Simulation summary

formula; functional; remark; log10(kf/s⁻¹) at 200 °C; log10(kf/s⁻¹) at 300 °C; log10(kf/s⁻¹) at 400 °C
dissociation of adsorbed Al(CH3)2ClI into adsorbed Al(CH3)2I and an adsorbed Cl atom on Al-terminated γ-TiAl(110); harmonic transition-state theory on rev-vdW-DF2; "this method missed its lab check on barriers; a lower path, on which other bonds change too, may exist; a reactant or product has no intact minimum; further bonds break past the saddle"; 4.4; 6.0; 7.1